First-principles data

Compound, System, Theory, Remark, Result
amorphous InGaZnO4 (cooled at 270 K/ps), "O atom (bonded to 2 In and 1 Zn; 2.84 Å from the defect) at an O vacancy (charge 0; the missing O was bonded to 2 In and 1 Ga; nearest metals Ga at 1.7 Å, In at 2.0 Å, In at 2.5 Å, Zn at 2.9 Å and In at 3.0 Å)", HSE06 on r2SCAN geometries, such values missed their lab check; a learned potential made the glass, quadrupole coupling C_Q of ¹⁷O 5.04 MHz
amorphous Si28B24N54C8H10 cell representing SiBCN with 8 at.% H, "reaction Si-N + HF → Si-F + H-N of one molecule with one Si-N bond, single representative site, r(Si–N) = 1.74 Å, 4 N on the attacked Si, 1 B + 2 Si on the leaving N, angles to the bond 116°/121°", r2SCAN on r2SCAN+rVV10 geometries, the same calculation in r2SCAN+rVV10 missed its lab check on reaction energies; the glass is a bond-switching model; other bonds change too; this glass's gap and easiest reactions may be those of defects; the attacked bond doesn't fully break, "reaction energy (from the free gas and the empty glass, negative if favourable) 0.08 eV"
NaCl-type Al0.67Sc0.33N with magnesium substituting for 6.25% of the cations and charge-balancing vacancies at 2.08% of the nitrogen positions, "zero pressure, one Al29Sc16Mg3N47 SQS", r2SCAN+rVV10, -, effective coordination number of N 5.7; mean bond length of N 2.097 Å
BCl2 adsorbed on Cu(111), -, rev-vdW-DF2, -, shortest bond from adsorbate B to surface Cu 2.11 Å; Cl-B bond length within the adsorbate 1.81 Å
OH-terminated amorphous Al2O3 (7.2 OH nm⁻²), "reaction [C6H6N]* + Mo(MeCp)(CO)2(NO) → [C6H6N]Mo(MeCp)(CO)(NO)* + CO (Mo(MeCp)(CO)2(NO) = dicarbonyl(methylcyclopentadienyl)(nitrosyl)molybdenum) at a full inhibitor layer of aniline (bound by aniline + OH* → C6H6N* + H2O; 4.5 per nm²), less one molecule per cell,, A = 1.11 nm² per cell", ωB97M-V//r2SCAN+rVV10, not checked against measurements; an unconfirmed saddle; one patch of a glass that a learned potential made; the slab has a lower form, transition-state energy (relative to the separated reactants) 1.09 eV; activation barrier (from the adsorbed state) 1.81 eV
W substituting for one Si atom at a depth of 0.4 Å in Si-terminated ZrSi2(021), "axes c < a < b, W relaxes off the site", r2SCAN+rVV10 on rescaled rev-vdW-DF2 geometries, the same calculation in rev-vdW-DF2 missed its lab check on pure metals; a host atom moved far off its site, "substitution energy (W taken from solid W, Si returned to solid Si) 1.98 eV; segregation energy (from the like site 5.3 Å deep, negative if this site is favored) -1.23 eV"
reaction [TaCl(OH)4(H2O)] + Cl⁻ + H⁺ ⇌ [TaCl2(OH)3(H2O)] + H2O in aqueous solution, -, ωB97M-V/SMD//B3LYP-D4 with 12 explicit outer waters plus a DLPNO-CCSD(T) correction found without them, "not checked against measurements, and ωB97M-V/SMD's mean absolute error on binding constants is 1.8 log units", log10 of the equilibrium constant at 25 °C -2.5
the Σ3 (111)[1-10] symmetric tilt grain boundary in CsCl-type RuAl, -, RPBE, not checked against measurements, grain boundary energy 1.362 J/m²
zinc-blende SiGe, "pair made of a B substitutional on Ge and an interstitial H atom (B_Ge–H_i), an ordered alloy, charge 0, C3v symmetry, local vibrational mode: the 2nd highest of 6, 2-fold degenerate", r²SCAN, -, "harmonic wavenumber 636 cm-1; harmonic wavenumber (64-site cell, one k-point) 649 cm-1; harmonic wavenumber (¹⁰B in place of ¹¹B at the defect's B) 661 cm-1"
"wurtzite GaN alloyed with Be and Ti at 8.33% and 8.33% of the cation sites, respectively", "zero pressure, one Ga40Be4Ti4N48 SQS", r2SCAN+rVV10, -, effective coordination number of Ga 4.0; mean bond length of Ga 1.942 Å; effective coordination number of Be 3.9; mean bond length of Be 1.814 Å; effective coordination number of Ti 4.0; mean bond length of Ti 1.920 Å
SiH2I* dissociation to SiHI* + H* on the NiSi(111) surface exposing both Ni and Si, -, harmonic transition-state theory on rev-vdW-DF2, this method missed its lab check on barriers, "log10 of the forward rate constant in s⁻¹ (200 °C) 8.4; log10 of the forward rate constant in s⁻¹ (300 °C) 9.2; log10 of the forward rate constant in s⁻¹ (400 °C) 9.8; log10 of the backward rate constant in s⁻¹ (300 °C, per site at unit coverages) 4.7"
amorphous In-Ga-Zn-O (In:Ga:Zn = 10:1:1), "O atom (bonded to 4 In at 2.10 to 2.36 Å), quenched, defect-free, sample ID 3", r2SCAN with semicore states, such values missed their lab check; a learned potential made the glass, quadrupole coupling C_Q of ¹⁷O -2.23 MHz
O vacancy near the interface of amorphous Al2O3 on the (001) surface of bixbyite In2O3, "3-coordinated site (all Al) in amorphous Al2O3, 1.9 Å away from interface 1", r²SCAN, one site in one model; shallow levels aren't counted; includes a wider rearrangement of the stack; a lower structure may be missing, stable charge across the gap of bixbyite In2O3 2 e
C2H2 on Al/Ni-terminated NiAl(110) with 12.8 preadsorbed Al atoms/nm², in-plane cell area 0.94 nm², rev-vdW-DF2, -, work function change on adsorption -0.36 eV; highest harmonic wavenumber of the adsorbate 2999 cm-1
OH-terminated amorphous HfO2 (6.7 OH nm⁻²), "reaction O-H* + Ru(EtCp)2 → O-Ru(EtCp)* + EtCpH (Ru(EtCp)2 = bis(ethylcyclopentadienyl)ruthenium) at a full inhibitor layer of butanethiol (bound by BuSH + OH* → C4H9S* + H2O; 3.3 per nm²), less one molecule per cell,, 1.19 nm² periodic slab, gas held at 10 Pa", transition-state theory on ωB97M-V//r2SCAN+rVV10, not checked against measurements; one patch of a glass that a learned potential made; with estimated vibrations, Arrhenius activation energy of desorption of the gaseous product (250 °C) 1.47 eV; log10 of the rate constant of desorption of the gaseous product in s⁻¹ (250 °C) 4.5
gas-phase reaction TaF4Br → TaF4 + Br, -, CCSD(T)//PBE0-D3(BJ), -, bond dissociation enthalpy at 298 K 346.0 kJ/mol